Calculated properties

YPt5Ge2 (space group Immm) was studied in r2SCAN, where its absorption cross section per unit volume of a small sphere in water from 400 to 700 nm equals 16 μm²/μm³ and its absorption cross section per unit volume of a small sphere in water from 700 to 1350 nm equals 4.6 μm²/μm³.

intermetallic Zr4CuZn (space group P4/mmm, tetragonal) was studied in r2SCAN, where its absorption cross section per unit volume of a small sphere in water from 400 to 700 nm equals 13 μm²/μm³ and its absorption cross section per unit volume of a small sphere in water from 700 to 1350 nm equals 4.6 μm²/μm³.

Sc2Pd9Te (space group P4/mmm) was studied in r2SCAN, where its absorption cross section per unit volume of a small sphere in water from 400 to 700 nm equals 11 μm²/μm³ and its absorption cross section per unit volume of a small sphere in water from 700 to 1350 nm equals 4.9 μm²/μm³.

Within r2SCAN, Ta3NbMo8 (space group Immm) is found to have an absorption cross section per unit volume of a small sphere in water from 400 to 700 nm of 9.7 μm²/μm³ and an absorption cross section per unit volume of a small sphere in water from 700 to 1350 nm of 4.0 μm²/μm³.

Within r2SCAN, ScMnPd2 (space group Fm-3m) is found to have an absorption cross section per unit volume of a small sphere in water from 400 to 700 nm of 25 μm²/μm³ and an absorption cross section per unit volume of a small sphere in water from 700 to 1350 nm of 7.7 μm²/μm³.

Within r2SCAN, Ta6Nb5W (space group Immm) is found to have an absorption cross section per unit volume of a small sphere in water from 400 to 700 nm of 15 μm²/μm³ and an absorption cross section per unit volume of a small sphere in water from 700 to 1350 nm of 4.8 μm²/μm³.

Within r2SCAN, TlMnSe2 (thallium manganese selenide) (space group R-3m, rhombohedral) is found to have an absorption cross section per unit volume of a small sphere in water from 400 to 700 nm of 15 μm²/μm³ and an absorption cross section per unit volume of a small sphere in water from 700 to 1350 nm of 14 μm²/μm³.

Within r2SCAN, intermetallic LaAu9Sn2 (space group R-3m, rhombohedral) is found to have an absorption cross section per unit volume of a small sphere in water from 400 to 700 nm of 17 μm²/μm³ and an absorption cross section per unit volume of a small sphere in water from 700 to 1350 nm of 4.9 μm²/μm³.

Y3Mg3Rh2Al (space group P-62m) was studied in r2SCAN, where its absorption cross section per unit volume of a small sphere in water from 400 to 700 nm equals 16 μm²/μm³ and its absorption cross section per unit volume of a small sphere in water from 700 to 1350 nm equals 5.1 μm²/μm³.

Within r2SCAN, ScHf2ZrP4 (scandium hafnium zirconium phosphide) (space group P2/m, monoclinic) is found to have an absorption cross section per unit volume of a small sphere in water from 400 to 700 nm of 18 μm²/μm³ and an absorption cross section per unit volume of a small sphere in water from 700 to 1350 nm of 12 μm²/μm³.

Within r2SCAN, intermetallic Hf3Fe2Rh (space group P4/mmm, tetragonal) is found to have an absorption cross section per unit volume of a small sphere in water from 400 to 700 nm of 12 μm²/μm³ and an absorption cross section per unit volume of a small sphere in water from 700 to 1350 nm of 6.2 μm²/μm³.

Within r2SCAN, Ca2Pd4Sb3As (space group P-4m2) is found to have an absorption cross section per unit volume of a small sphere in water from 400 to 700 nm of 30 μm²/μm³ and an absorption cross section per unit volume of a small sphere in water from 700 to 1350 nm of 5.1 μm²/μm³.

Within r2SCAN, Sr2NiRhSn4 (space group Amm2) is found to have an absorption cross section per unit volume of a small sphere in water from 400 to 700 nm of 17 μm²/μm³ and an absorption cross section per unit volume of a small sphere in water from 700 to 1350 nm of 9.0 μm²/μm³.

CaLaAu3 (space group Cmcm) was studied in r2SCAN, where its absorption cross section per unit volume of a small sphere in water from 400 to 700 nm equals 33 μm²/μm³ and its absorption cross section per unit volume of a small sphere in water from 700 to 1350 nm equals 6.2 μm²/μm³.

Ca4Bi3 (space group I-43d) was studied in r2SCAN+rVV10, where its absorption cross section per unit volume of a small sphere in water from 400 to 700 nm equals 8.2 μm²/μm³ and its absorption cross section per unit volume of a small sphere in water from 700 to 1350 nm equals 9.8 μm²/μm³.

intermetallic La5In (space group P-62m, hexagonal) was studied in r2SCAN, where its absorption cross section per unit volume of a small sphere in water from 400 to 700 nm equals 13 μm²/μm³ and its absorption cross section per unit volume of a small sphere in water from 700 to 1350 nm equals 3.3 μm²/μm³.

intermetallic Sr2Rh2Sn3 (space group C2/m, monoclinic) was studied in r2SCAN, where its absorption cross section per unit volume of a small sphere in water from 400 to 700 nm equals 18 μm²/μm³ and its absorption cross section per unit volume of a small sphere in water from 700 to 1350 nm equals 8.2 μm²/μm³.

Within r2SCAN+rVV10, Ba6PdPt2 (space group P-31m) is found to have an absorption cross section per unit volume of a small sphere in water from 400 to 700 nm of 32 μm²/μm³ and an absorption cross section per unit volume of a small sphere in water from 700 to 1350 nm of 11 μm²/μm³.

intermetallic Mg3Ag6In2 (space group C2/m, monoclinic) was studied in r2SCAN, where its absorption cross section per unit volume of a small sphere in water from 400 to 700 nm equals 12 μm²/μm³ and its absorption cross section per unit volume of a small sphere in water from 700 to 1350 nm equals 4.4 μm²/μm³.

Within r2SCAN, Ti6C4Bi (space group Cmcm) is found to have an absorption cross section per unit volume of a small sphere in water from 400 to 700 nm of 12 μm²/μm³ and an absorption cross section per unit volume of a small sphere in water from 700 to 1350 nm of 5.9 μm²/μm³.

Within r2SCAN, intermetallic Ag2Au3 (space group I4/mmm, tetragonal) is found to have an absorption cross section per unit volume of a small sphere in water from 400 to 700 nm of 36 μm²/μm³ and an absorption cross section per unit volume of a small sphere in water from 700 to 1350 nm of 0.77 μm²/μm³.

Within r2SCAN, intermetallic WNi4Pt (space group F-43m, cubic) is found to have an absorption cross section per unit volume of a small sphere in water from 400 to 700 nm of 11 μm²/μm³ and an absorption cross section per unit volume of a small sphere in water from 700 to 1350 nm of 2.8 μm²/μm³.

La3Pt3Si7 (lanthanum platinum silicide) (space group Amm2, orthorhombic) was studied in r2SCAN, where its absorption cross section per unit volume of a small sphere in water from 400 to 700 nm equals 15 μm²/μm³ and its absorption cross section per unit volume of a small sphere in water from 700 to 1350 nm equals 5.5 μm²/μm³.

Within r2SCAN+rVV10, La5CTe4 (space group I4) is found to have an absorption cross section per unit volume of a small sphere in water from 400 to 700 nm of 9.4 μm²/μm³ and an absorption cross section per unit volume of a small sphere in water from 700 to 1350 nm of 16 μm²/μm³.